Simulation summary

formula & space group & case & functional & electron affinity [eV] \\
\hline
ordered Ga0.8Al0.2As (1 0 0) surface & Imm2 & d_slab = 6.0 Å & PBEsol & 4.91 \\